Computed values

When Hf(OMe)4 adsorbed on bare β-Mo2N(001) (coverage 0.69 per nm², intact) is calculated with vdW-DF2 (remark: the same calculation in r2SCAN+rVV10 missed its lab check; counts from the monomer, though the vapour can be largely dimers; the surface is metastable, as it has a lower form), the adsorption energy (negative if bound) is -2.83 eV. We ran RPA@PBEsol//r²SCAN+rVV10 on SiMe3(NMe2) adsorbed on bare monoclinic HfO2(-111) (0.76 intact molecules per nm²) (remark: not checked against measurements) and found that its adsorption energy (negative if bound) is -1.18 eV. When O3 adsorbate on F-modified α-cristobalite SiO2(101) (F: 4.9 nm⁻²) (0.61 intact molecules per nm²) is calculated with rev-vdW-DF2//r²SCAN+rVV10 (remark: not checked against measurements), the adsorption energy (negative if bound) is -0.20 eV. We ran r²SCAN+rVV10//rev-vdW-DF2 on Si2H6 adsorbed on Mo(110) precovered with 8.9 Cl per nm² (1.12 nm² cell) (remark: the same calculation in rev-vdW-DF2 missed its lab check on clean surfaces; an adsorbed state may be short-lived) and found that its adsorption energy (negative if bound) is -0.32 eV. We ran optB88-vdW//rev-vdW-DF2 on SiO adsorbed on Al/Rh-terminated RhAl(110) (remark: the same calculation in rev-vdW-DF2 missed its lab check) and found that its adsorption energy (negative if bound) is -2.73 eV and its formation energy (against H2O(g), SiH4(g) and H2(g)) is -1.51 eV. When Si(100)-(2×1) with one F on each dimer atom and adsorbed Cl2 (0.85 intact molecules per nm²) is calculated with HSE06-D3//r²SCAN+rVV10 (remark: not checked against measurements; at best metastable, as a reacted form is lower in r2SCAN+rVV10), the adsorption energy (negative if bound) is -0.20 eV. We ran RPA+rSE@PBEsol//r²SCAN+rVV10 on RuO4 on fluorinated α-Al2O3(0001) with 15.3 bridging F/nm² (0.73 intact molecules per nm²) (remark: not checked against measurements) and found that its adsorption energy (negative if bound) is -0.28 eV. We ran HSE06-D3//r²SCAN+rVV10 on clean monoclinic WO3(001) substrate after H2O adsorption (0.92 intact molecules per nm²) and found that its adsorption energy (negative if bound) is -1.00 eV. We ran RPBE//rev-vdW-DF2 on SiCl2I2 surface species on a TaSi2(10-12) slab with silicon termination (remark: the same calculation in rev-vdW-DF2 missed its lab check) and found that its adsorption energy (negative if bound) is 0.39 eV and its formation energy (against HCl(g), SiH4(g), HI(g) and H2(g)) is -2.10 eV. We ran vdW-DF2 on trifluoroacetylacetone (enol) adsorbed on Ru(0001), with a full layer of H in fcc hollows (0.99 intact molecules per nm²) (remark: not checked against measurements) and found that its adsorption energy (negative if bound) is -0.55 eV. When EtSH adsorbed on bare α-MoO3(010) (0.77 intact molecules per nm²) is calculated with RPBE-D3//r²SCAN+rVV10 (remark: not checked against measurements; the gap nearly closes, so it's sensitive to the cell and method), the adsorption energy (negative if bound) is -0.28 eV. We ran ωB97M-V//r²SCAN+rVV10 on Si(OEt)4 adsorbed on β-Si3N4(0001) with 6.0 OH and 6.0 NH per nm² (0.67 intact molecules per nm²) (remark: not checked against measurements; the surface is metastable, as it has a lower form) and found that its adsorption energy (negative if bound) is -1.26 eV. We ran vdW-DF2 on BiPh3 adsorbed on bare Cu(111) (0.67 intact molecules per nm²) (remark: the same calculation in r2SCAN+rVV10 missed its lab check; at best metastable, as a reacted form is lower in r2SCAN+rVV10) and found that its adsorption energy (negative if bound) is -0.92 eV. When Al(N(CH3)2)3 adsorbed on Al-terminated γ-TiAl(110) is calculated with r²SCAN+rVV10//rev-vdW-DF2 (remark: the same calculation in rev-vdW-DF2 missed its lab check; the slab's lower magnetic state isn't used), the adsorption energy (negative if bound) is -2.90 eV and the formation energy (against Al(s), CH4(g), NH3(g) and H2(g)) is 2.82 eV. We ran rev-vdW-DF2 on tmeda adsorbed on Si-terminated CoSi2(111) (tmeda: tetramethylethylenediamine) (remark: this method missed its lab check) and found that its adsorption energy (negative if bound) is -1.64 eV and its formation energy (against CH4(g), NH3(g) and H2(g)) is 4.10 eV. When RuCp2 adsorbed on fluorinated bixbyite In2O3(111), with 3.4 bridging F per nm² (0.56 intact molecules per nm²) is calculated with ωB97M-V//r²SCAN+rVV10 (remark: not checked against measurements), the adsorption energy (negative if bound) is -1.25 eV. We ran rev-vdW-DF2//r²SCAN+rVV10 on H2O adsorbed on GaN(0001), Cl-terminated at θ = 3/4 with respect to top Ga (0.95 intact molecules per nm²) (remark: not checked against measurements; distant slab atoms move, so it may depend on the cell's size; the slab has an unscreened polarization field) and found that its adsorption energy (negative if bound) is -0.79 eV. We ran rev-vdW-DF2//r²SCAN+rVV10 on SiMe2(NMe2)2 adsorbed on bare monoclinic ZrO2(-111) (coverage 0.75 per nm², intact) (remark: not checked against measurements) and found that its adsorption energy (negative if bound) is -1.53 eV. We ran RPBE-D3//r²SCAN+rVV10 on adsorbed SF6 on a hydroxylated wurtzite ZnO(10-10) slab with 3.0 terminal OH, 3.0 bridging OH and 3.0 H2O per square nanometre (0.75 intact molecules per nm²) (remark: not checked against measurements) and found that its adsorption energy (negative if bound) is -0.25 eV. We ran RPA@PBEsol//r²SCAN+rVV10 on atomic O adsorbed on TiN(111), with a full layer of O in the places of the next N (coverage of 1.08 nm⁻²) (remark: not checked against measurements; an idealized termination; a bond of the surface opens) and found that its adsorption energy (negative if bound) is -4.74 eV. When Ti(NMe2)4 adsorbed on bare bixbyite Y2O3(111) (0.52 intact molecules per nm²) is calculated with RPBE-D3//r²SCAN+rVV10 (remark: not checked against measurements), the adsorption energy (negative if bound) is -2.32 eV. We ran rev-vdW-DF2//r²SCAN+rVV10 on EtSH adsorbed on a free monolayer of MoS2, with one top S in 16 missing (0.72 intact molecules per nm²) (remark: not checked against measurements) and found that its adsorption energy (negative if bound) is -0.48 eV. We ran r²SCAN+rVV10//rev-vdW-DF2 on N2O adsorbed on the W (110) facet (remark: the same calculation in rev-vdW-DF2 missed its lab check; some starts fell apart, so it may be short-lived) and found that its adsorption energy (negative if bound) is -0.77 eV and its formation energy (against NH3(g), H2O(g) and H2(g)) is 4.11 eV. When H2S adsorbed on bare Ge(100), with buckled dimers (p(2×2)) (coverage 0.78 per nm², intact) is calculated with HSE06-D3//r²SCAN+rVV10 (remark: the same calculation in r2SCAN+rVV10 missed its lab check), the adsorption energy (negative if bound) is -0.84 eV. We ran rev-vdW-DF2 on SiI2 on the Si-terminated (021) facet of TiSi2 in the C49 structure (axis convention a < c < b) (remark: this method missed its lab check; an adsorbate has partly split; some starts fell apart, so it may be short-lived) and found that its adsorption energy (negative if bound) is -2.36 eV and its formation energy (against HI(g), SiH4(g) and H2(g)) is -2.45 eV. When C2H6 adsorbed on a free sheet of graphene (coverage 0.77 per nm², intact) is calculated with RPBE-D3//r²SCAN+rVV10, the adsorption energy (negative if bound) is -0.22 eV. We ran HSE06-D3//r²SCAN+rVV10 on atomic F adsorbed on a free monolayer of WS2 (coverage of 0.72 nm⁻²) (remark: not checked against measurements) and found that its adsorption energy (negative if bound) is -1.05 eV and its adsorption energy (against half a free F2 molecule) is -0.28 eV. We ran rev-vdW-DF2 on CH3I adsorbed on the Co (0001) facet (remark: this method missed its lab check) and found that its adsorption energy (negative if bound) is -0.95 eV and its formation energy (against CH4(g), HI(g) and H2(g)) is -0.29 eV. When HCl on an isolated monolayer of WSe2 (0.66 intact molecules per nm²) is calculated with RPA+rSE@PBEsol//r²SCAN+rVV10 (remark: not checked against measurements), the adsorption energy (negative if bound) is -0.14 eV. We ran HSE06-D3//r²SCAN+rVV10 on hydroxylated anatase TiO2(001) (4.7 terminal OH per nm²) with adsorbed TiI4 (0.78 intact molecules per nm²) (remark: not checked against measurements; the real surface's reconstruction is left out) and found that its adsorption energy (negative if bound) is -1.35 eV.